First-principles data

- Mg3CdSe4 in Cm, No. 8: optB88-vdW (remark: doubtful: it includes the strain energy of another functional's geometry) enthalpy of mixing ΔH_mix from the P63mc end members CdSe and MgSe 1.991 meV/atom